Simulation summary

TiHf₃Se₈ (C2/m) by LDA => E_form -1.16 eV per atom
theta-Al2O3 (C2/m) by PBEsol => minimum first-shell coordination distance d_min of Al 1.762 Å, first-shell Al bond distance (max.) 2.000 Å
WMoS4, sheet, +1% biaxial strain in its plane by PBEsol => CBM depth below vacuum 4.37 eV
RuK₂Cl₃Br₃ (R3m), (0001) in-plane biaxial strain of +3% by PBE => density of states within about 0.2 eV of the Fermi energy 0.666 states/eV per atom, spin polarization ratio near the Fermi energy -99.99 %, largest single-site spin moment (m_max) 1.429 Bohr magnetons, strain energy 2.769 meV/atom, average in-plane stress (σ_xx + σ_yy)/2 (tensile > 0) 0.507 GPa
GeSiN₂O (Cm), (001) in-plane biaxial strain of -3.6% by PBEsol => V/N 12.2 Å^3/atom
Ru₂CaSrO₆ (I-42m) by PBEsol => density of states within about 0.2 eV of the Fermi energy 0.611 states/eV per atom, spin polarization ratio near the Fermi energy -20.16 %, largest single-site spin moment (m_max) 1.076 Bohr magnetons
GeSi₃ (Fmm2) by PBEsol => ρ 2.988 g/cm³, mean NN distance 2.360 Å, lattice constant a 3.874 Å, b 9.432 Å, c-axis lattice parameter 9.544 Å, average Ge-site bond length (4 nearest neighbors) 2.403 Å
ZrHf₃O₈ (Amm2), +2% strain along the [001] axis, no transverse cell relaxation by MACE-MPA-0 (machine-learned potential) => strain energy 3.522 meV/atom, uniaxial stress (+ tensile, − compressive) 4.751 GPa